Computed values

Task: estimate the MPB, on r2SCAN with the gap of HSE06 result for Li2Zn2S3 (R-3m, No. 166).
Answer: minimum wavelength for anomalous GVD in a waveguide 683 nm

Task: estimate the MPB, on r2SCAN with the gap of HSE06 result for Mg5Si2N6 (C222, No. 21).
Answer: minimum wavelength for anomalous GVD in a waveguide 661 nm